DFT results

Q: What does BEEF-vdW give for a (110) film of Ni4Zn (about 12 Å thick ({210} on the underlying cubic axes), with Co for the outermost Ni)?
A: The net magnetic moment is 0.49 μB/atom.

Q: What does r2SCAN+SOC give for trigonal LaAu2ZnAl2 (space group P-3m1, #164) (remark: doubtful: it includes the strain energy of another functional's geometry)?
A: The formation energy is -0.64 eV/atom.

Q: What does GGA-PBEsol give for the (110) surface of PuBi (space group Fm-3m) (6.7 Å film) (remark: not the ground state)?
A: The surface energy is 1.01 J/m2.

Task: estimate the HSE result for cubic MgAuIn (space group F-43m, #216).
Answer: calculated band gap 0.00 eV

Task: estimate the r²SCAN result for the (11-20) face of trigonal SrAg2Te2 (space group P-3m1, #164) (6.9 Å film).
Answer: ionization energy 4.48 eV

Q: What does GGA-PBEsol give for tetragonal Ni2CuAl3 (space group P4/mmm, #123)?
A: The lowest optical phonon at the zone centre (negative if imaginary) is 133.3 cm⁻¹.

Q: What does PBEsol+DMFT give for the (001) face of orthorhombic MnCo2 (space group Cmcm, #63) (5.8 Å film)?
A: The largest lasting moment of a d shell in the paramagnet is 2.645 μB and the largest instantaneous moment of a d shell is 3.117 μB.

Task: estimate the HSE result for neutral O_i in tetragonal MgY2Sn9 (space group P4/mmm, #123) (24-atom cell, from the pure elements) (remark: doubtful: it includes the strain energy of another functional's geometry).
Answer: formation energy -2.18 eV